Calculations on the reaction CH3* → CH3(g) (desorption of a radical) at a surface C atom on otherwise H-covered diamond(001)-2×1 (H* on an C next to the site, 1.01 nm² cell) with rev-vdW-DF2//r2SCAN+rVV10 (remark: not checked against measurements) yield a desorption energy of 4.03 eV.

With r2SCAN+rVV10, we obtain for a surface W atom (bonded to H and 10 W, and to N of the adsorbate; 0.1 Å above the adsorbate-free surface's top heavy atom) beside the adsorbed product of the step aniline → NHPh* + H* (aniline dissociates at a bond to H) on W(110) (clean surface) (surface coverage 0.88 nm⁻²) (remark: the product may have lower forms) a bond length W-H of 2.03 Å, a shortest bond length W-W of 2.71 Å, a longest bond length W-W of 3.25 Å and a bond length W-N (to the adsorbate) of 2.35 Å.